Simulation summary

[r²SCAN] aluminium antimonide, (100) slab: surface energy per unit area = 0.88 J m⁻²
[r²SCAN] hexagonal dinickel silicide, (10-12) slab, treated as non-magnetic: surface energy per unit area = 1.96 J m⁻²
[r2SCAN+rVV10] MgZnP2S6 [P-31c], (0001) surface: surface energy per unit area = 0.13 J m⁻²
[r2SCAN+rVV10] LiPbAt3 [P3m1], (0001) surface: surface energy per unit area = 0.12 J m⁻²
[r2SCAN+rVV10] PaU3MoRe [P3m1], (01-12) slab: surface energy per unit area = 2.55 J m⁻²
[r2SCAN+U] LuCu6Ta7O22 [P2/c], (010) slab: surface energy per unit area = 1.00 J m⁻²
[r²SCAN] Fe2Pd6Cu [Fmmm], (100) surface: surface energy per unit area = 1.78 J m⁻²
[r2SCAN+rVV10] Ga7AlSb4As4 [Pm], (214) slab: surface energy per unit area = 0.74 J m⁻²
[r²SCAN] RhSn [P6/mmm], (0001) surface: surface energy per unit area = 1.29 J m⁻²
[r²SCAN] Ca2SnGeO6 [R3], (01-12) slab: surface energy per unit area = 1.04 J m⁻²
[r²SCAN] Na2PbCd3O6 [P3112], (11-23) surface (remark: may be polar): surface energy per unit area = 0.81 J m⁻²
[r²SCAN] Dy3PbC [Pm-3m], (100) slab: surface energy per unit area = 1.03 J m⁻²
[r²SCAN] PdCu3Be4 [I4/mmm], (116) slab: surface energy per unit area = 1.99 J m⁻²
[r2SCAN+rVV10] Ga3OBr5 [P-1], (011) slab: surface energy per unit area = 0.15 J m⁻²
[r²SCAN] ZnSb2 [Pbca], (110) surface (remark: perhaps lowered by a distortion): surface energy per unit area = 0.41 J m⁻²
[r²SCAN] La4InO3 [P6_3/mmc], (10-16) slab: surface energy per unit area = 0.87 J m⁻²